{"formula": "CoAl", "sg": "Pm-3m, #221", "case": "in compression along [111], other stresses relaxed", "xc": "PBEsol", "remark": "past the first instability in r2SCAN", "true compressive stress (at 18% compressive strain) [GPa]": 147.8, "true compressive stress (at 20% compressive strain) [GPa]": 179.2, "true compressive stress (at 22% compressive strain) [GPa]": 214.3, "true compressive stress (at 24% compressive strain) [GPa]": 253.2, "true compressive stress (at 26% compressive strain) [GPa]": 297.4, "true compressive stress (at 28% compressive strain) [GPa]": 348.7}